Si, C(i)–N(i) complex, ground-state structure at each charge state q by DFT (r2SCAN) → V_rel (q = -1, EF = VBM) 15.3 Å3, relaxation volume at charge -1, Fermi level at the bottom of the conduction band 18.1 Å3, lower bound over defect orientations of the formation energy change per unit tensile biaxial strain in the (001) plane, charge -1, Fermi level at VBM -223 meV/%, biaxial strain coefficient of the defect formation energy ((001) plane, tensile positive), highest value over all orientations, charge state -1, Fermi energy at the valence-band edge 94 meV/%, minimum ∂E_form/∂ε over orientations, uniaxial tension along [110] with lateral relaxation, charge state -1, Fermi level at Ev -174 meV/%, max. dE_f/dε over orientations (uniaxial stress ∥ [110], tensile ε > 0, q = -1, EF = E_VBM) 56 meV/%
monoclinic HfO2 (space group P21/c), N(O)–V(O) complex, ground-state structure at each charge state q by hybrid DFT (HSE06) (remark: not checked against measurements) → relaxation volume ΔV_rel of the 0 charge state -0.2 Å3